Simulation summary

formula  space group  case  functional  remark  result
In2SrBa2  No. 164  -  DFT-PBEsol  -  volume 40.6 Å³/atom
Mg6CaBa2Sb6  No. 162  -  PET-OMat-S (machine-learned potential)  -  isotropic aggregate VS 2.389 km/s; elastic Debye temperature θD 248.8 K
CsKPdH2  I4mm  -  PET-OMAD-S (machine-learned potential)  -  volume 23.6 Å³/atom
InCd2Pd9  No. 164  -  PET-MAD-S 1.6 (machine-learned potential)  -  G_Hill 37.60 GPa; VRH-averaged elastic modulus E 103.5 GPa; ω_max(Γ) of the simulation cell 199.8 cm^-1; energy of mixing ΔE_mix (reference states: Pd3In and Pd3Cd, both in space group Pm-3m) -0.589 meV atom⁻¹; Poisson's ratio νH in the Hill approximation 0.377; longitudinal acoustic velocity (polycrystalline average) 4.099 km/s
Cd2Ca3As4  No. 12  -  DFT-PBEsol  -  theoretical VBM–CBM gap 0.00 eV
beta-Ni4Mo  -  -  DFT (LDA)  -  electronic density of states near the Fermi level (within about 0.4 eV) 1.081 states/eV per atom
Pt2Si  Immm  -  DFT-HSE06  -  electronic density of states near the Fermi level (within about 0.2 eV) 0.261 states/eV per atom; mean magnitude of the group velocity on the Fermi surface 9.968 10⁵ m/s
Zn4SSeTe2  No. 160  -  PET-OMat-S (machine-learned potential)  without LO-TO splitting  highest-frequency Γ mode without LO–TO splitting 287 cm^-1
Sc2PbSnO6  R3  +3% biaxial strain in the (0001) plane  DFT-HSE06  -  theoretical VBM–CBM gap 3.37 eV
RbCd4P2Bi  R-3m  -  DFT-r2SCAN  -  density ρ 5.925 g/cm³; average nearest-neighbor distance 2.763 Å; unit-cell parameter a 4.499 Å; lattice constant c 38.66 Å; average nearest-neighbor distance at the 6-coordinate Bi site 2.975 Å
Y2Sm3Mg  No. 123  -  SevenNet-l3i5 (machine-learned potential)  -  G_Hill 13.43 GPa; VRH-averaged elastic modulus E 36.30 GPa; elastic stiffness constant C11 53.50 GPa; elastic stiffness constant C12 28.99 GPa; elastic stiffness constant C13 37.62 GPa; elastic stiffness constant C33 51.84 GPa
RhCdTlCl6  No. 149  -  PET-OMAD-S (machine-learned potential)  -  lowest optical-branch frequency at the BZ center (negative for an imaginary mode) 23.93 cm^-1
Li3F2Cl  No. 164  -  MS1  -  average electron effective mass 0.78 m0
Sn2TaNbO7  Cm  +3% uniaxial strain along [001]  DFT-r2SCAN  -  unit-cell parameter a 8.057 Å; unit-cell parameter b 6.946 Å; lattice constant c 5.644 Å; density ρ 6.572 g/cm³; average nearest-neighbor distance 1.941 Å; shortest Sn–X distance (X in the first shell) 2.170 Å
GaY2Lu2N5  No. 166  -  DFT-PBEsol  -  formation energy per atom -1.48 eV atom⁻¹
YLaO2  No. 166  -  GAM  -  lowest optical-branch frequency at the BZ center (negative for an imaginary mode) 91.06 cm^-1